r²SCAN+rVV10 predicts that BiCmBr6 [C2] has a hole effective mass mh* at 9° from the (100) normal of 1.8 m_0, a mh* (9° from c) of 2.8 m_0 and an effective hole mass parallel to b of 3.4 m_0.

r²SCAN+U predicts that monoclinic K2Co(SeO3)2 [#12] has an elastic shear modulus of 29.1 GPa, an E-modulus of 75.3 GPa, a Poisson ratio of 0.29, a mass density of 3.98 g/cm^3, a bulk modulus (K) of 58.0 GPa and a universal anisotropy index A^U of 1.6.